| Crystal | System | Theory | Remark | Thermochemical threshold at 0 K [eV] |
|---|---|---|---|---|
| O⁻ formation from gaseous FeOBr by electron-induced ion-pair dissociation, leaving FeBr⁺ | - | B2GP-PLYP-D3(BJ)//ωB97X-D3(BJ) | not checked against measurements | 11.16 |
| gas-phase ion-pair formation e⁻ + MgEt(OH) → Mg(OH)⁻ + C2H5⁺ + e⁻ | - | r2SCAN-D4//ωB97X-D3(BJ) | not checked against measurements | 9.38 |
| the gas-phase dissociative ionization e⁻ + Cr(PF3)3 → Cr(PF3)2⁺ + PF3 + 2 e⁻ | - | B2GP-PLYP-D3(BJ)//ωB97X-D3(BJ) | not checked against measurements; a ground state's spin is unsure | 6.48 |
| gas-phase dissociative ionization e⁻ + Te(SiMe3)2 → Te(SiMe3) + SiMe3⁺ + 2 e⁻ | - | ωB97M-V//ωB97X-D3(BJ) | not checked against measurements | 9.03 |
| gas-phase EI fragmentation pathway SbOF3 + e⁻ → SbF3 + O⁺ + 2e⁻ | - | r2SCAN-D4//ωB97X-D3(BJ) | not checked against measurements | 15.70 |
| dissociative attachment of a free electron to FeH(CO)2 (gas phase, products Fe(CO)2⁻ and H) | - | r2SCAN-D4//ωB97X-D3(BJ) | not checked against measurements; a ground state's spin is unsure | 1.30 |
| the gas-phase dissociative ionization e⁻ + TeF4 → TeF3⁺ + F + 2 e⁻ | - | r2SCAN-D4//ωB97X-D3(BJ) | not checked against measurements | 12.89 |
| gas-phase dissociative ionization e⁻ + GaMe(tBu) → Ga(tBu) + CH3⁺ + 2 e⁻ | - | B2GP-PLYP-D3(BJ)//ωB97X-D3(BJ) | not checked against measurements | 11.20 |
| gas-phase dissociative ionization e⁻ + tBuCHO → (CH3)3CCO + H⁺ + 2 e⁻ | parent molecule: 2,2-dimethylpropanal | B2GP-PLYP-D3(BJ)//ωB97X-D3(BJ) | this method's mean absolute error is over its lab check's limit | 17.25 |
| gas-phase dissociative electron attachment e⁻ + InCl2(NMe3) → InCl2⁻ + NMe3 | - | ωB97M-V//ωB97X-D3(BJ) | not checked against measurements | -2.15 |
| dissociative attachment of a free electron to CHF2Br (gas phase, products CHF2⁻ and Br) | - | CCSD(T)//ωB97X-D3(BJ) | not checked against measurements | 2.22 |
| MnH(CO)4⁻ + CO⁺ ion-pair channel of gas-phase MnH(CO)5 under electron impact | - | ωB97M-V//ωB97X-D3(BJ) | not checked against measurements; far from the other functionals | 13.97 |
| the gas-phase dissociative electron attachment e⁻ + Hf(MeCp)(NMe2)2 → Hf(NMe2)2⁻ + MeCp | - | ωB97M-V//ωB97X-D3(BJ) | not checked against measurements | 4.21 |
| reaction Sr(O2CH)2(g) + e⁻ → Sr(O2CH)⁺(g) + O2CH(g) + 2e⁻ | - | PBE0-D3(BJ)//ωB97X-D3(BJ) | not checked against measurements | 10.57 |
| the gas-phase dissociative electron attachment e⁻ + GeBr2 → GeBr⁻ + Br | - | ωB97M-V//ωB97X-D3(BJ) | not checked against measurements | 2.02 |
| gas-phase EI fragmentation pathway SiClBr2 + e⁻ → SiClBr + Br⁺ + 2e⁻ | - | B2GP-PLYP-D3(BJ)//ωB97X-D3(BJ) | not checked against measurements | 13.86 |